DFT results

- ordered Ba₀.₅Sr₀.₅FCl (#74): HSE06@PBE calculated band gap 7.1 eV
- ordered In₀.₅Ga₀.₅S₀.₅Se₀.₅ (#160): DFT (LDA) (remark: without LO-TO splitting) top optical phonon 297 cm-1
- AsP (#160), (112̄0) facet, t_film = 9.1 Å: PBE+D3(BJ) (remark: doubtful: it includes the strain energy of another functional's geometry) surface energy 0.9 J/m2
- Bi₃Pd₂Pt (#167): DFT-PBEsol (remark: without LO-TO splitting) top optical phonon 188 cm-1